CaSnO3 (space group Cmcm), +1% uniaxial strain along [100]
functional: r²SCAN
energy relative to the unstrained cell: 1.287 meV/atom
uniaxial stress, positive in tension: 3.369 GPa

K2HfTeO6 (space group Fm-3m), +2.4% uniaxial strain along [001]
functional: r²SCAN
energy relative to the unstrained cell: 7.707 meV/atom
uniaxial stress, positive in tension: 7.702 GPa

strontium indium iodide SrIn2I4 (space group C2/m), -2.4% biaxial strain in the (010) plane, other dimensions held
functional: rev-vdW-DF2
energy relative to the unstrained cell: 4.356 meV/atom
mean in-plane stress, positive in tension: -0.729 GPa

InGaB2N4 (space group Amm2), +1.2% uniaxial strain along [010]
functional: r2SCAN+D3(BJ)-ATM
energy relative to the unstrained cell: 1.299 meV/atom
uniaxial stress, positive in tension: 3.694 GPa

CsK3AuCl3 (space group Pm-3m), +3% biaxial strain in the (111) plane
functional: GGA-PBEsol
energy relative to the unstrained cell: 3.606 meV/atom
mean in-plane stress, positive in tension: 0.534 GPa

strontium bismuth sulfide SrBi2S6 (space group P-31m), +2% uniaxial strain along [1-100]
functional: r2SCAN+SOC
energy relative to the unstrained cell: 1.008 meV/atom
uniaxial stress, positive in tension: 0.546 GPa

CdZn3Se2Te2 (space group Cm), +1.2% biaxial strain in the (001) plane
functional: Stillinger-Weber (force field)
energy relative to the unstrained cell: 2.459 meV/atom
mean in-plane stress, positive in tension: 1.212 GPa

Ti-Rh compound TiRh7 (space group Fm-3m), +2% biaxial strain in the (001) plane
functional: GFN1-xTB (tight binding)
energy relative to the unstrained cell: 10.31 meV/atom
mean in-plane stress, positive in tension: 5.303 GPa

RbLi2BiBr3Cl3 (space group P1), -1% biaxial strain in the (100) plane
functional: r²SCAN
energy relative to the unstrained cell: 0.497 meV/atom
mean in-plane stress, positive in tension: -0.248 GPa

molybdenum tungsten oxide Mo3WO12 (space group Cm), +2.4% biaxial strain in the (001) plane
functional: r²SCAN
energy relative to the unstrained cell: 4.953 meV/atom

Mg4SSe2Te (space group P-4m2), +1.6% uniaxial strain along [110]
functional: GGA-PBEsol
energy relative to the unstrained cell: 0.575 meV/atom
uniaxial stress, positive in tension: 0.444 GPa

Li-Ti-Rh-Pb compound LiTiRhPb (space group F-43m), +1% uniaxial strain along [001], other dimensions held
functional: MS-B86bl
energy relative to the unstrained cell: 0.663 meV/atom
uniaxial stress, positive in tension: 1.482 GPa

SiO2 (silicon dioxide) (space group C2), +0.75% uniaxial strain along [100]
functional: Tersoff (force field)
energy relative to the unstrained cell: 0.242 meV/atom
uniaxial stress, positive in tension: 0.567 GPa

Sr4Sc4In3Ga (space group I4mm), +2% uniaxial strain along [110], other dimensions held
functional: PET-OMat-S (machine-learned potential)
energy relative to the unstrained cell: 2.805 meV/atom
uniaxial stress, positive in tension: 1.361 GPa

francium thallium niobium sulfide FrTl2NbS4 (space group I-42m), -1.6% uniaxial strain along [110]
functional: GGA-PBEsol
energy relative to the unstrained cell: 0.018 meV/atom
uniaxial stress, positive in tension: -0.016 GPa

manganese gallium germanide MnGaGe (space group P4/nmm), -3.6% biaxial strain in the (100) plane
functional: HISS
remark: doubtful
energy relative to the unstrained cell: 23.48 meV/atom
mean in-plane stress, positive in tension: -6.350 GPa

Sc-Pd-Ni compound Sc3Pd2Ni (space group P4/mmm), -3% uniaxial strain along [110], other dimensions held
functional: MACE-MPA-0 (machine-learned potential)
energy relative to the unstrained cell: 8.030 meV/atom
uniaxial stress, positive in tension: -5.056 GPa

ZnCd2C3N6 (space group C2/m), +2% biaxial strain in the (010) plane
functional: r²SCAN
energy relative to the unstrained cell: 6.825 meV/atom
mean in-plane stress, positive in tension: 4.392 GPa

copper zinc zirconium selenide Cu2ZnZrSe4 (space group I-42m), +4.5% shear strain between [001] and [100]
functional: MACE-MPA-0 (machine-learned potential)
energy relative to the unstrained cell: 1.357 meV/atom
shear stress: 0.430 GPa

calcium gallium hydride CaGaH5 (space group P2_1), +3% biaxial strain in the (001) plane, other dimensions held
functional: r²SCAN
energy relative to the unstrained cell: 5.222 meV/atom
mean in-plane stress, positive in tension: 2.464 GPa

wurtzite indium(III) nitride (space group P6_3mc), +5.4% shear strain between [1-100] and [11-20]
functional: GFN1-xTB (tight binding)
energy relative to the unstrained cell: 4.876 meV/atom
shear stress: 1.664 GPa

HfO2 (space group Pca21), -3% uniaxial strain along [001]
functional: vdW-DF3-opt2
energy relative to the unstrained cell: 10.54 meV/atom
uniaxial stress, positive in tension: -9.447 GPa

La-Cu-In compound LaCu4In (space group F-43m), -1% biaxial strain in the (001) plane
functional: PET-OMat-S (machine-learned potential)
energy relative to the unstrained cell: 1.145 meV/atom
mean in-plane stress, positive in tension: -1.083 GPa

Ga3AlP2Sb2 (space group R3m), +2.4% uniaxial strain along [11-20], other dimensions held
functional: PET-OMAD-S (machine-learned potential)
energy relative to the unstrained cell: 4.382 meV/atom
uniaxial stress, positive in tension: 2.358 GPa

ZrS2 (zirconium(IV) sulfide) (space group R-3m), +2% biaxial strain in the (0001) plane, other dimensions held
functional: MACE-MPA-0+D3(BJ) (machine-learned potential)
energy relative to the unstrained cell: 9.466 meV/atom
mean in-plane stress, positive in tension: 3.171 GPa

kesterite CZTSe, -1% uniaxial strain along [001]
functional: PET-OMAD-S (machine-learned potential)
energy relative to the unstrained cell: 0.265 meV/atom
uniaxial stress, positive in tension: -0.372 GPa

MgZnS2 (space group P3m1), +1% uniaxial strain along [1-100]
functional: GGA-PBEsol
energy relative to the unstrained cell: 0.441 meV/atom
uniaxial stress, positive in tension: 0.682 GPa

InAl2BN4 (space group P-42m), +1% biaxial strain in the (001) plane
functional: optB88-vdW
energy relative to the unstrained cell: 1.977 meV/atom
mean in-plane stress, positive in tension: 3.120 GPa

cadmium zinc oxide Cd3ZnO4 (space group Pm), +1.8% shear strain between [001] and [010]
functional: optB88-vdW
energy relative to the unstrained cell: 0.262 meV/atom
shear stress: 0.319 GPa

CaMg5P4 (space group P-3m1), +0.8% biaxial strain in the (0001) plane
functional: SevenNet-l3i5+D3(BJ) (machine-learned potential)
energy relative to the unstrained cell: 1.069 meV/atom
mean in-plane stress, positive in tension: 1.065 GPa

Cs2SiS3 (space group C2/m), -1.5% uniaxial strain along [010]
functional: r²SCAN
energy relative to the unstrained cell: 0.810 meV/atom
uniaxial stress, positive in tension: -0.525 GPa

LaBiAl2O6 (space group R3), +3% biaxial strain in the (0001) plane
functional: MACE-MPA-0 (machine-learned potential)
energy relative to the unstrained cell: 23.69 meV/atom
mean in-plane stress, positive in tension: 10.63 GPa